First-principles data

Crystal & Space group & System & Method & Remark & Zero-phonon line for hole capture in charge state 0 [eV] & Franck–Condon relaxation energy on hole trapping by the 0 charge state [eV] & Average phonon energy ⟨ħω⟩ for hole trapping at a defect of charge 0 [meV] & Classical barrier height E$_{b}$ for nonradiative h⁺ capture at q = 0 [eV] & Luminescence peak if a centre of charge 0 captures a hole radiatively [eV] & 300 K emission peak width (FWHM) for capture of a VBM hole by the 0 charge state [eV] \\
\hline
SnZrF$_{6}$ & P2/c & tin self-interstitial ($\mathrm{Sn_{i}}$) & r2SCAN+rVV10 with HSE06 band edges & further charges may be stable & 2.86 & 1.23 & 31 & 0.54 & 1.64 & 0.63 \\